Simulation summary

Calculations on Li4EuPt [#51] with PBE+U yield a formation energy of -0.30 eV/atom.

With rev-vdW-DF2, we obtain for Al4B2N3As3 [#156] a lattice constant a of 2.977 Å, a lattice constant c of 21.29 Å, a density of 4.026 g/cm³ and a mean distance to the nearest neighbour of 2.015 Å.